Simulation summary

DFT-r2SCAN gives potassium substituting for barium (3-fold site) in Ba<sub>4</sub>O<sub>3</sub> [R-3m] (1 out of 16) an electronic DOS in a window of about ±0.4 eV centered on the Fermi energy of 0.335 states/eV per atom.
DFT-r2SCAN predicts that silicon substituting for gold in L12 Cu<sub>3</sub>Au [Pm-3m] (1 out of 8) has an electronic DOS in a window of about ±0.4 eV centered on the Fermi energy of 0.287 states/eV per atom.
DFT-r2SCAN predicts that Pt substituting for Ir in W3Mo3RuIr [R3] (1 in 4) has an electronic DOS in a window of about ±0.4 eV centered on the Fermi energy of 0.955 states/eV per atom.
rev-vdW-DF2 gives Hf_Zr in V2TaZrGe2 [P4mm] (sublattice concentration 1/4) an electronic DOS in a window of about ±0.4 eV centered on the Fermi energy of 0.493 states/eV per atom.
DFT (LDA) gives Sc3Co2In4 [P-6] an electronic DOS in a window of about ±0.4 eV centered on the Fermi energy of 0.648 states/eV per atom, a degree of spin polarisation around E<sub>F</sub> of -10.96 % and a largest single-site spin moment (m<sub>max</sub>) of 0.475 μB.
WC gives β-tungsten (remark: doubtful: the average over energy may be far from the value at the Fermi level itself, and can even change the other way) an electronic DOS in a window of about ±0.4 eV centered on the Fermi energy of 0.438 states/eV per atom.
DFT-PBEsol predicts that La substituting for U (next to 2 Fe and 12 Si) in U3Fe2Si7 [P2/m] (1 in 6) has an electronic DOS in a window of about ±0.4 eV centered on the Fermi energy of 1.354 states/eV per atom, a degree of spin polarisation around E<sub>F</sub> of 45.29 %, a total spin magnetic moment of the cell of 5.663 μB and a largest single-site spin moment (m<sub>max</sub>) of 1.451 μB.
WC gives Ca<sub>2</sub>Sr<sub>5</sub> [C2/c] an electronic DOS in a window of about ±0.4 eV centered on the Fermi energy of 1.404 states/eV per atom.
SOGGA11 gives CoTa<sub>2</sub> [I4/mcm] an electronic DOS in a window of about ±0.4 eV centered on the Fermi energy of 1.000 states/eV per atom.
DFT-r2SCAN gives Zn<sub>8</sub>Zr<sub>3</sub>Sc [P3m1] an electronic DOS in a window of about ±0.4 eV centered on the Fermi energy of 0.870 states/eV per atom.
DFT-HSE06 gives B1 cadmium oxide (remark: doubtful: the average over energy may be far from the value at the Fermi level itself, and can even change the other way) an electronic DOS in a window of about ±0.4 eV centered on the Fermi energy of 0.022 states/eV per atom.
DFT-HSE06 gives gallium substituting for magnesium in spinel VMg<sub>2</sub>O<sub>4</sub> (1 out of 8) (remark: doubtful: the cell's symmetry or starting geometry may have kept it from a lower structure) an electronic DOS in a window of about ±0.4 eV centered on the Fermi energy of 0.073 states/eV per atom and a largest single-site spin moment (m<sub>max</sub>) of 1.227 μB.
DFT-r2SCAN predicts that a neutral indium-on-lanthanum antisite in AlInLa [Pnma] (24-site supercell) has an electronic DOS in a window of about ±0.4 eV centered on the Fermi energy of 0.595 states/eV per atom.
r2SCAN+D3(BJ)-ATM predicts that vanadium substituting for tungsten in tungsten digermanide [I4/mmm] (1 out of 9) has an electronic DOS in a window of about ±0.4 eV centered on the Fermi energy of 0.254 states/eV per atom.
DFT-HSE06 predicts that a neutral silicon vacancy (site 3 of 10) in GeSi<sub>13</sub>C<sub>2</sub> [Cm] (32-site supercell) has an electronic DOS in a window of about ±0.4 eV centered on the Fermi energy of 0.093 states/eV per atom.
DFT-PBEsol predicts that scandium substituting for hafnium in Ir<sub>2</sub>Hf<sub>2</sub>Ca [I4/mmm] (1 out of 10) has an electronic DOS in a window of about ±0.4 eV centered on the Fermi energy of 0.583 states/eV per atom.